crystal	case	functional	remark	quadrupole coupling C_Q of ¹⁷O [MHz]	field-gradient asymmetry η
amorphous InGaZnO4 of low density (4.75 g/cm³)	O atom (bonded to 1 In and 2 Zn; 2.23 Å from the defect) at an O vacancy holding one H (charge -1; as H on metal; the missing O was bonded to 1 Ga and 3 Zn; nearest metals Ga at 1.7 Å, Zn at 1.8 Å, Zn at 2.1 Å, Ga at 3.7 Å and In at 3.7 Å)	DFT (r2SCAN)	such values missed their lab check; a learned potential made the glass; it may ionize in a larger cell; metals trap two of the electrons, and in HSE06 such forms are almost never as stable as charge +1	-2.94	0.80